DFT results

[RPBE + transition-state theory with a kT/h prefactor] Si dangling-bond defect of the Si_2O≡Si type near the interface of HfSiO4 on Si(001), 0.7 Å into the Si from interface 1, the upper (001) face of Si against HfSiO4, total charge 0, reaction: Si-H → H in one of that atom's back bonds (remark: one path at one site in one model; the same calculation in HSE06 missed its lab check): common logarithm of the forward rate coefficient in s⁻¹, with zero-point correction, at 125 °C = -10.1, common logarithm of the forward rate coefficient in s⁻¹, with zero-point correction, at 400 °C = -0.5
[HSE06] monoclinic zirconium dioxide, N-Si pair (N_O–Si_Zr), charge 0, spin 1/2, on the O site with 4 Zr at a mean 2.21 Å, about C1 symmetry, nucleus: Si with 3 O at 1.65 to 1.70 Å and 1 N at 1.77 Å, part of the defect, 1.77 Å from the atom with the most spin (remark: this charge is never the stable one; the isotropic part lacks core polarization): Fermi-contact hyperfine coupling a for silicon-29 = 39.4 MHz, A_dip(²⁹Si) (A∥ = A_iso + 2A_dip) = 0.96 MHz
[TASK] O vacancy near the interface of orthorhombic Hf0.5Zr0.5O2(100) on amorphous SiO2, 0.3 Å beyond interface 2, inside orthorhombic Hf0.5Zr0.5O2 (remark: one site in one model; the same calculation in HSE06 missed its lab check): Et − EV (0/-1, o-Hf0.5Zr0.5O2) = 4.66 eV, Et − EV (-1/-2, o-Hf0.5Zr0.5O2) = 4.77 eV
[optB86b-vdW on r2SCAN geometries] niobium disilicide (NbSi2) (space group P6_222), Co diffusion via vacancies, Nb-site substitutional–vacancy pair, vacancy also on the Nb site (remark: not checked against measurements): impurity–vacancy binding energy (positive if attractive) = 0.26 eV
[r²SCAN] wurtzite GaN (space group P63mc), Fe on Ga's site next to Mg on Ga's site, charge -1, Cs symmetry, local vibrational mode: the 2nd highest of 3, in a phonon gap: mode kinetic energy fraction on N at 2.03 Å from the defect's Mg = 0.02, modal KE fraction (nearby Ga, 4th highest value of 4) = 0.02, angle of the mode eigenvector to the crystallographic c axis at the defect's magnesium atom = 83 degrees
[PBEsol] GaN in the NaCl (B1) structure containing 37.5% magnesium and 12.5% tungsten on the metal sites, σ = 0, single SQS configuration, Ga24Mg18W6N48 (remark: the same calculation in r2SCAN+rVV10 missed its lab check): energy difference from the wurtzite phase, E − E_wurtzite = 151.8 meV per formula unit
[B2GP-PLYP-D3(BJ)//ωB97X-D3(BJ)] the gas-phase dissociation Cr(C2Me2)(CO)4 → Cr(CO)4 + MeC≡CMe, C2Me2: 2-butyne (remark: not checked against measurements): 0 K bond dissociation energy = 2.21 eV
[r2SCAN + harmonic transition-state theory] an N vacancy near the interface of SiO2 on the polar faces of Al0.25Ga0.75N, 0.7 Å into the Al0.25Ga0.75N from interface 2, the N face, (000-1), of Al0.25Ga0.75N against SiO2, total charge +2, reaction: H in the N vacancy → the vacancy + H on a nearby anion (remark: one path at one site in one model; may include a change elsewhere in the stack; only H's modes are counted; no tunnelling; not checked against measurements): forward kinetic isotope effect, kH/kD, at 125 °C = 1.8, forward kinetic isotope effect, kH/kD, at 400 °C = 1.6
[harmonic transition-state theory on RPBE//rev-vdW-DF2] dissociation of W(CH3)6* into W(CH2)(CH3)5* and H* on the Si-terminated (112) surface of tetragonal WSi2 precovered with 7.2 H atoms/nm², in-plane cell area 1.24 nm² (remark: only an estimate, as no saddle converged; may be too fast, as any rise to the separated fragments isn't counted; the reactant is unbound in this method, so this means little): log10(kf/s⁻¹) at 200 °C = 3.8, log10(kf/s⁻¹) at 300 °C = 5.2, log10(kf/s⁻¹) at 400 °C = 6.1
[dielectric-dependent r2SCAN hybrid on r2SCAN geometries] silicon carbide (SiC) (space group F-43m), F interstitial at the Si-core Lomer dislocation, Burgers vector 1/2⟨110⟩, line along ⟨110⟩, glide plane (001), core structure: 5/7 ring, one defect per 12.3 Å of line (remark: the same calculation in r2SCAN missed its lab check in Si; the crystal between the cell's cores is strongly sheared): Eb to the dislocation (q = +1, Eb > 0 attractive) = 5.01 eV
[r²SCAN] carbon (C) (space group Fd-3m), mode I cleavage on (310), cleaved through an atomic plane, its atoms divided between the two surfaces (remark: this cut was chosen for its relaxed work, and a flat one may break fewer bonds): rigid decohesion energy at an opening of 0.15 Å = 0.769 J/m^2, rigid decohesion energy at an opening of 0.3 Å = 2.681 J/m^2, rigid decohesion energy at an opening of 0.45 Å = 5.237 J/m^2, rigid decohesion energy at an opening of 0.56 Å = 7.302 J/m^2, rigid decohesion energy at an opening of 0.6 Å = 8.066 J/m^2, rigid decohesion energy at an opening of 0.8 Å = 11.434 J/m^2
[r²SCAN] amorphous ternary oxide containing indium and zinc in a mole ratio of 1 to 1, O atom (bonded to 3 In and 1 Zn; 3.22 Å from the defect) at an O vacancy with one H 2.3 Å away (charge -1; as H on metal; the missing O was bonded to 1 In and 3 Zn; the metals nearest to the vacant site are In at 1.5 Å, Zn at 1.7 Å, Zn at 1.9 Å, Zn at 2.4 Å and Zn at 3.4 Å) (remark: not checked against measurements; a learned potential made the glass; it may ionize in a larger cell; metals trap two of the electrons, and in HSE06 such forms are almost never as stable as charge +1; without the cell's charged background, about 0.2 eV higher per unit of positive charge; with the core hole its sign may differ): initial-state O 1s binding energy relative to the average for oxygen in the defect-free film = -0.18 eV, defect-induced initial-state shift in the O 1s binding energy of the same atom = -0.12 eV